Calculated properties

According to DFT (r2SCAN), the strontium nickel gallium silicide Sr<sub>2</sub>NiGa<sub>5</sub>Si (Cmcm) has a volumetric mass density of 5.64 g/cm^3, a signed distance to the hull of all other phases (positive above) of 40 meV per atom, an atomisation energy per atom of 3.51 eV/atom and a D(E<sub>F</sub>) of 0.35 per eV per atom. At the DFT (r2SCAN) level, the strontium bismuth oxide Sr<sub>3</sub>BiO<sub>5</sub> (P1) shows a volumetric mass density of 5.93 g/cm^3, a signed distance to the hull of all other phases (positive above) of 22 meV per atom and an atomisation energy per atom of 4.86 eV/atom. At the r2SCAN+U level, CuFeSc2O6 (P2/m) shows a volumetric mass density of 4.61 g/cm^3 and a signed distance to the hull of all other phases (positive above) of 34 meV per atom. At the DFT (r2SCAN) level, Ni<sub>2</sub>FeSn intermetallic (Fm-3m) shows a volumetric mass density of 9.17 g/cm^3, a signed distance to the hull of all other phases (positive above) of 104 meV per atom, an atomisation energy per atom of 4.37 eV/atom and a D(E<sub>F</sub>) of 0.45 per eV per atom.